Computed values

Formula; Space group; System; Method; Remark; Result
HfZrAs2S2; C2; P substituting for As, 1 in 10; r²SCAN; -; near-Fermi-level density of states (DOS, window half-width ≈ 0.4 eV) 0.162 states/eV per atom
IrO₂; Pa3̄, No. 205; H(O), x_H = 12.5%; WC; -; near-Fermi-level density of states (DOS, window half-width ≈ 0.4 eV) 0.519 states/eV per atom
CV₂; P3̄m1, No. 164; Cl(C), substitution level 1/9; r²SCAN+SOC; -; near-Fermi-level density of states (DOS, window half-width ≈ 0.4 eV) 0.588 states/eV per atom
anti-ThCr2Si2-type BiLa₂O₂; -; -; r²SCAN+SOC; -; near-Fermi-level density of states (DOS, window half-width ≈ 0.4 eV) 0.169 states/eV per atom
Mg₄PtSn; R3̄m, No. 166; In(Mg) (10-fold site), x_In = 3.57%; r²SCAN+SOC; doubtful: the k-mesh, or the interpolation on it, may be too coarse; near-Fermi-level density of states (DOS, window half-width ≈ 0.4 eV) 0.363 states/eV per atom
Pt₃S₂Se₃Te; Cm, No. 8; neutral S(Se) (site 3 of 3), supercell size: 27 atoms; r²SCAN; -; near-Fermi-level density of states (DOS, window half-width ≈ 0.4 eV) 0.180 states/eV per atom
CuInPd₂; P4/mmm, No. 123; neutral Bᵢ, supercell size: 32 atoms; AM05; -; near-Fermi-level density of states (DOS, window half-width ≈ 0.4 eV) 0.302 states/eV per atom
Au₂Ge₂Sr; Fmmm, No. 69; -; PBEsol; -; near-Fermi-level density of states (DOS, window half-width ≈ 0.4 eV) 0.327 states/eV per atom
Cr₃NPd; R3̄m, No. 166; Sn(Pd), substitution level 1/7; r²SCAN; "not the ground state; doubtful"; near-Fermi-level density of states (DOS, window half-width ≈ 0.4 eV) 1.095 states/eV per atom
TbCu4In; F-43m; Zn substituting for Cu, 1 in 16; r²SCAN; -; "near-Fermi-level density of states (DOS, window half-width ≈ 0.4 eV) 0.812 states/eV per atom; spin polarization near the Fermi level -65.41 %; total magnetic moment per cell 24.4 μB; maximum spin magnetic moment on a single atom 5.863 μB"
Ag₃La₄Pd; Pmm2, No. 25; neutral V(La) (next to 6 Ag and 1 Pd), supercell size: 32 atoms; optB88-vdW; -; near-Fermi-level density of states (DOS, window half-width ≈ 0.4 eV) 0.960 states/eV per atom
Ag₆Ga₈In; R3̄, No. 148; neutral Ag(Ga) (9-fold site), supercell size: 30 atoms; HSE06; doubtful; near-Fermi-level density of states (DOS, window half-width ≈ 0.4 eV) 0.246 states/eV per atom
Ir₅MnSn₆; P3̄1m, No. 162; pair in the middle configuration; PBEsol; -; "near-Fermi-level density of states (DOS, window half-width ≈ 0.4 eV) 0.508 states/eV per atom; spin polarization near the Fermi level -9.29 %; total magnetic moment per cell 6.038 μB; maximum spin magnetic moment on a single atom 3.232 μB; pair interaction energy (negative = attractive) -0.309 eV"
La2IrPt3Ga4; C222; Zn substituting for Ga (site 2 of 3), 1 in 12; HSE06; -; near-Fermi-level density of states (DOS, window half-width ≈ 0.4 eV) 0.461 states/eV per atom
TiAu2Ga; P4/mmm; -; r²SCAN; -; "near-Fermi-level density of states (DOS, window half-width ≈ 0.4 eV) 0.510 states/eV per atom; spin polarization near the Fermi level 13.62 %; maximum spin magnetic moment on a single atom 0.761 μB"
CO₂Ti₆; P3̄1m, No. 162; N(O), substitution level 1/6; SCAN+rVV10; -; near-Fermi-level density of states (DOS, window half-width ≈ 0.4 eV) 0.780 states/eV per atom